First-principles data

Calculations on I41/amd LuVO4(100) on P63/mmc MoTe2(0001) with r2SCAN+rVV10 with HSE06 band edges yield a valence band discontinuity ΔEv (positive if higher in LuVO₄) of -3.36 eV and a conduction band discontinuity ΔEc (positive if higher in LuVO₄) of -0.142 eV. Calculations on I-42m Cu2CdSiTe4(001) on P63/mmc MoTe2(0001) with r2SCAN+rVV10 with HSE06 band edges yield a valence band discontinuity ΔEv (positive if higher in Cu₂CdSiTe₄) of 0.666 eV and a conduction band discontinuity ΔEc (positive if higher in Cu₂CdSiTe₄) of 0.597 eV. Calculations on P-31m SrSb2O6(11-20) on P-6m2 InSe(0001) with r2SCAN+rVV10 with HSE06 band edges yield a valence band discontinuity ΔEv (positive if higher in SrSb₂O₆) of -2.89 eV and a conduction band discontinuity ΔEc (positive if higher in SrSb₂O₆) of 0.864 eV. Calculations on orthorhombic SnWO₄ (010)/hexagonal GaN (11-20) with r2SCAN+rVV10 with HSE06 band edges yield a valence band discontinuity ΔEv (positive if higher in SnWO₄) of 0.807 eV and a conduction band discontinuity ΔEc (positive if higher in SnWO₄) of -0.615 eV. With r2SCAN+rVV10 with HSE06 band edges, we obtain for cubic GaAs (110)/orthorhombic AlGaN₂ (100) [wurtzite (11-20)] a valence band discontinuity ΔEv (positive if higher in GaAs) of 1.95 eV and a conduction band discontinuity ΔEc (positive if higher in GaAs) of -1.13 eV. With r2SCAN+rVV10 with HSE06 band edges, we obtain for tetragonal InGaSb₂ (100) [zincblende (110)]/rhombohedral RbLaS₂ (10-14) a valence band discontinuity ΔEv (positive if higher in InGaSb₂) of 2.12 eV and a conduction band discontinuity ΔEc (positive if higher in InGaSb₂) of -1.20 eV. Calculations on hexagonal SrCuAs (0001)/rhombohedral LaCuO₂ (01-12) with r2SCAN+rVV10 with HSE06 band edges yield a valence band discontinuity ΔEv (positive if higher in SrCuAs) of 2.76 eV and a conduction band discontinuity ΔEc (positive if higher in SrCuAs) of -0.535 eV. Calculations on R3m GeTe(11-20) on I-42m Cu2CdGeTe4(110) with r2SCAN+rVV10 with HSE06 band edges yield a valence band discontinuity ΔEv (positive if higher in GeTe) of 0.455 eV and a conduction band discontinuity ΔEc (positive if higher in GeTe) of 0.635 eV. With r2SCAN+rVV10 with HSE06 band edges, we obtain for cubic CsPbBr₃ (100)/tetragonal Cu₂HgSiTe₄ (001) a valence band discontinuity ΔEv (positive if higher in CsPbBr₃) of -0.238 eV and a conduction band discontinuity ΔEc (positive if higher in CsPbBr₃) of 0.0910 eV. With r2SCAN+rVV10 with HSE06 band edges, we obtain for tetragonal Sr₂TiO₄ (110)/rhombohedral AlF₃ (01-12) a valence band discontinuity ΔEv (positive if higher in Sr₂TiO₄) of 3.98 eV and a conduction band discontinuity ΔEc (positive if higher in Sr₂TiO₄) of -3.24 eV. With r2SCAN+rVV10 with HSE06 band edges, we obtain for cubic CaS (100)/monoclinic Gd₃BiO₃ (100) (remark: 4f levels left out) a valence band discontinuity ΔEv (positive if higher in CaS) of -3.25 eV and a conduction band discontinuity ΔEc (positive if higher in CaS) of -0.476 eV. Calculations on Fd-3m La2Zr2O7(110) on F-43m HoNiSb(110) with r2SCAN+rVV10 with HSE06 band edges (remark: 4f levels left out) yield a valence band discontinuity ΔEv (positive if higher in La₂Zr₂O₇) of -4.41 eV and a conduction band discontinuity ΔEc (positive if higher in La₂Zr₂O₇) of 0.718 eV.